{"compound": "orthorhombic MgMoB4 (magnesium molybdenum boride)", "space_group": "Pbam, no. 55", "method": "r²SCAN", "remark": "+0.11 eV on another face", "difference in adsorption energies (H minus N) at the r²SCAN level [eV]": 0.83}
{"compound": "LuNi3Cu2", "space_group": "R3m", "system": "slab: large", "method": "r²SCAN", "remark": "−0.41 eV on another face", "difference in adsorption energies (H minus N) at the r²SCAN level [eV]": 0.22}